First-principles data

Formula & Symmetry & System & Theory & Remark & Top optical phonon [cm⁻¹] \\
\hline
HfIrCu & Cmcm, no. 63 & - & SevenNet-0 (machine-learned potential) & without LO-TO splitting & 196 \\
RuPtNi$_3$Al$_5$ & P4mm, no. 99 & - & PET-OMat-S (machine-learned potential) & without LO-TO splitting & 386 \\
MgCu$_2$SiS$_2$Se$_2$ & C2, no. 5 & - & GGA-PBEsol & without LO-TO splitting & 481 \\
Lu$_3$TlC & Pm$\bar{3}$m, no. 221 & - & r²SCAN & without LO-TO splitting & 407 \\
CdPtPd$_2$ & P4/mmm, no. 123 & - & HSE & without LO-TO splitting & 200 \\
In$_6$P$_2$AsSb$_3$ & P3m1, no. 156 & - & SevenNet-l3i5 (machine-learned potential) & without LO-TO splitting & 301 \\
Ga$_6$P$_4$SbAs & C222, no. 21 & - & PET-OMAD-S (machine-learned potential) & without LO-TO splitting & 350 \\
La$_6$YSe$_8$ & Fm$\bar{3}$m, no. 225 & - & GGA-PBEsol & without LO-TO splitting & 190 \\
Li2TlCl5 & I4mm & - & PET-OMAD-S (machine-learned potential) & without LO-TO splitting & 320 \\
GeC & P6$_3$/mmc, no. 194 & - & GFN1-xTB (tight binding) & doubtful: it relaxed to a cell whose proportions differ from the given one's by over 8%; without LO-TO splitting & 808 \\
ordered CdS$_{0.5}$Se$_{0.5}$ & - & two-dimensional (2D) nanosheet & r²SCAN & without LO-TO splitting & 232 \\
Ca$_4$SnGeSe$_6$ & C2/m, no. 12 & - & GGA-PBEsol & without LO-TO splitting & 228 \\
Ti$_5$W$_2$ & I4/mmm, no. 139 & - & PET-OMat-S (machine-learned potential) & without LO-TO splitting & 237 \\
RhCu$_2$ & Cmcm, no. 63 & - & MACE-MPA-0 (machine-learned potential) & without LO-TO splitting & 219 \\
Mg$_2$TeO$_5$ & Cmcm, no. 63 & - & PET-OMat-S (machine-learned potential) & without LO-TO splitting & 800 \\
Cd$_6$S$_2$Se$_3$Te & Pm, no. 6 & - & PET-MAD-S 1.6 (machine-learned potential) & without LO-TO splitting & 267 \\
Ag$_{12}$In$_3$Sn & P4/mmm, no. 123 & - & GGA-PBEsol & without LO-TO splitting & 156 \\
Pt$_5$Zn$_3$ & R$\bar{3}$m, no. 166 & - & MACE-MPA-0 (machine-learned potential) & without LO-TO splitting & 194 \\
NaC$_9$H$_7$O$_7$ & P$\bar{1}$, no. 2 & -1% uniaxial strain along [001] & r2SCAN+D3(BJ) & without LO-TO splitting & 3590 \\
CS$_{14}$ & R$\bar{3}$m, no. 166 & at 1.5 GPa & PET-OMat-S+D3(BJ) (machine-learned potential) & without LO-TO splitting & 1517 \\
Ni9ZnAs2 & P4/mmm & - & SevenNet-0 (machine-learned potential) & without LO-TO splitting & 231 \\
Fe$_7$Ni$_9$ & I4/mmm, no. 139 & - & EAM (force field) & not the ground state; doubtful: it relaxed to a cell whose proportions differ from the given one's by over 8%; without LO-TO splitting & 305 \\
CsTlAg$_2$Br$_4$ & I222, no. 23 & - & HSE & doubtful: this method may have relaxed the cell to another structure than the given one; without LO-TO splitting & 226 \\
Pt$_2$Cu$_2$Ga & R$\bar{3}$m, no. 166 & - & GGA-PBEsol & without LO-TO splitting & 245 \\
C$_{10}$Cl$_4$N$_4$S$_4$ & P2$_1$/c, no. 14 & - & r2SCAN+D3(BJ) & without LO-TO splitting & 1533 \\
Ru2NiGa2 & I4mm & - & MACE-MPA-0 (machine-learned potential) & without LO-TO splitting & 196 \\
Al$_7$As$_5$Sb$_2$ & R3m, no. 160 & - & PET-OMAD-S+D3(BJ) (machine-learned potential) & without LO-TO splitting & 381 \\
SrMgZrVO6 & F-43m & - & PET-OMat-S (machine-learned potential) & without LO-TO splitting & 843 \\
CuZnInSe$_3$ & Cm, no. 8 & - & GGA-PBEsol & without LO-TO splitting & 226 \\
HfWSeTe$_3$ & Pm, no. 6 & - & rVV10 & without LO-TO splitting & 207 \\
Si2H2Cl4 & P21/c & at 4 GPa & r2SCAN+D3(BJ) & without LO-TO splitting & 2356 \\
Hf3Ga2 & P4/mbm & - & PET-OMat-S (machine-learned potential) & without LO-TO splitting & 244 \\